crystal, case, method, remark, result
a free-standing (110) film of 8 cation layers cut from polar orthorhombic (Pca21) ZrO2, "polar axis c, with 1 × (O replaced by NH) on each face per 37 Å² cell", r²SCAN+rVV10, not checked against measurements, "γ_surf (mean of both faces, relative to the crystal and free NH3 and H2O at 0 K) 2.39 J m-2; E_form referenced to monoclinic P21/c bulk and free molecular NH3 and H2O at 0 K 727.2 meV per cation; polymorph energy of the bulk from which the slab was cut, measured from the monoclinic (P21/c) bulk 34.8 meV per cation; E_sub per O replaced by NH (referenced to the clean slab, NH3 consumed, H2O formed, negative if favored) 1.167 eV"
Ag(PH3)⁺ + Cl + 2e⁻ channel in electron ionization of gaseous AgCl(PH3), -, r²SCAN-D4//ωB97X-D3(BJ), not checked against measurements, thermochemical threshold Eth(0 K) 10.34 eV
"loss of one H atom from adsorbed SiHF2 to the surface, forming SiF2* and H*, on Si-terminated CoSi2(111)", -, r²SCAN+rVV10//rev-vdW-DF2, not checked against measurements, reaction energy at infinite separation of the adsorbed species -0.32 eV
SiH3(NiPr2) adsorbate on 4H-SiC(0001) with a complete Si–H termination layer, molecularly adsorbed at 1.02 per nm², r²SCAN+rVV10, -, smallest interatomic distance between non-bonded adsorbate H and surface H atoms 2.40 Å
the gas-phase protolysis TiBr4 + CH3CH(CH3)OH → Ti(CH3CH(CH3)O)Br3 + HBr, -, PBE0-D3(BJ)//ωB97X-D3(BJ), the same calculation in ωB97M-V missed its lab check on transition metals' reaction enthalpies, enthalpy change of the reaction at 298 K -23.7 kJ/mol
InGaZnO4 in the amorphous phase, metal with a share of the trapped electrons at an O vacancy (charge 0), HSE06 on r²SCAN geometries, "such values missed their lab check, which had only other elements; a learned potential made the glass; some sites may ionize in a larger cell; some sites include a lasting rearrangement of the glass", "¹¹⁵In NMR quadrupolar coupling magnitude abs(C_Q), averaged over the 8 sites with 5 In–O bonds each 219 MHz"
a Si vacancy near the interface of SiO2 on Si(001) (model 3), "8.8 Å into the Si from interface 2, at a site bonded to 4 Si, Fermi level at the VBM of Si, against Si", HISS, one site in one model; not checked against measurements, formation energy of the +2 charge state 4.25 eV; formation energy of the +1 charge state 4.15 eV; formation energy of the 0 charge state 4.46 eV
neutral N atom interacting with a neutral Hg atom in vacuum, "lab energies for Hg on stationary N, classical scattering off the repulsive wall of the lowest electronic state found", scalar-relativistic r²SCAN, not checked against measurements, nuclear stopping cross section at 1532 eV 559 eV Å²; nuclear stopping cross section at 4596 eV 1010 eV Å²; nuclear stopping cross section at 15321 eV 1730 eV Å²; nuclear stopping cross section at 45963 eV 2470 eV Å²
"bare Cu(111) versus hydroxylated hexagonal La2O3(0001), with 10.0 OH per nm²", "initial uptake of HfCl4 with no inhibitor, precursor at 10 Pa", transition-state theory on r²SCAN+rVV10 (no better than guessing on published processes), "this method missed its lab check on sticking probabilities; first steps on ideal surfaces, not a film's selectivity; the limits are for a further step that takes 1 s or no time; the slab has a lower form; this approach missed its lab check on selectivity; uptake on La2O3 may be too high", "lower limit of log10 of the uptake-rate ratio Cu(111)/La2O3 at 150 °C -3.0; lower limit of log10 of the uptake-rate ratio Cu(111)/La2O3 at 250 °C -5.5; lower limit of log10 of the uptake-rate ratio Cu(111)/La2O3 at 350 °C -7.2; upper bound on log10 of the uptake-rate ratio, Cu(111) to La2O3, at 150 °C 0.0; upper bound on log10 of the uptake-rate ratio, Cu(111) to La2O3, at 250 °C 0.0; upper bound on log10 of the uptake-rate ratio, Cu(111) to La2O3, at 350 °C 0.0"
a free-standing (11-20) film of 11 cation layers cut from wurtzite (P63mc) ZnO, bare, r²SCAN+rVV10, not checked against measurements, "cation layer 1 effective coordination number (layers numbered from the surface, mean of top and bottom) 3.0; cation layer 2 effective coordination number (layers numbered from the surface, mean of top and bottom) 4.0; cation layer 3 effective coordination number (layers numbered from the surface, mean of top and bottom) 4.0; cation layer 4 effective coordination number (layers numbered from the surface, mean of top and bottom) 4.0; cation layer 5 effective coordination number (layers numbered from the surface, mean of top and bottom) 4.0; cation layer 6 effective coordination number (layers numbered from the surface, mean of top and bottom) 4.0"
an isolated pair of neutral H and Ge atoms, "lowest electronic state found, relative to the separate atoms", scalar-relativistic Hartree-Fock, not checked against measurements, potential energy of interaction with the atoms 0.25 Å apart 421.3 eV; potential energy of interaction with the atoms 0.3 Å apart 272.8 eV; potential energy of interaction with the atoms 0.35 Å apart 185.4 eV; potential energy of interaction with the atoms 0.4 Å apart 131.5 eV; potential energy of interaction with the atoms 0.45 Å apart 96.72 eV; potential energy of interaction with the atoms 0.5 Å apart 73.13 eV
free pair of neutral gold atoms, "pair energy minus the sum of the isolated-atom energies, lowest state found", scalar-relativistic Hartree-Fock, not checked against measurements, potential energy of interaction with the atoms 0.45 Å apart 8163.2 eV; potential energy of interaction with the atoms 0.5 Å apart 5654.1 eV; potential energy of interaction with the atoms 0.6 Å apart 2937.1 eV; potential energy of interaction with the atoms 0.7 Å apart 1645.4 eV; potential energy of interaction with the atoms 0.8 Å apart 961.8 eV; potential energy of interaction with the atoms 0.9 Å apart 581.4 eV
gaseous TaF5(thf)⁻, "doublet, anion of: pentafluoro(tetrahydrofuran)tantalum", ωB97X-D3(BJ), -, max. bond angle F-Ta-O 178 deg
unimolecular decomposition of the free TeO(OH)2 cation to O + Te(OH)2⁺, -, ωB97M-V//ωB97X-D3(BJ), not checked against measurements, energy of dissociation at 0 K 2.42 eV
Mo on W's site in free-standing monolayer 2H-WSe2, -, dielectric-dependent range-separated hybrid r²SCAN, a charge is only barely stable, thermodynamically stable charge state with the Fermi level at mid-gap 0.00 e; highest thermodynamically stable charge state 0.00 e; smallest stable q (signed) -1 e
"Cl-doped SnO2 (P42/mnm, 1.56% of O sites substituted, 8.6×10²⁰ cm⁻³)", "periodically repeated neutral impurities of C2v symmetry, r2SCAN lattice of the pure host, spin-orbit coupling not included", TASK on r²SCAN geometries, "not checked against measurements; another form is close in energy, and other methods may prefer it", "M_rms·V_cell for dopant scattering of electrons (q = 0.66 Å⁻¹, states 1.28 eV from Ec) 59 eV Å³"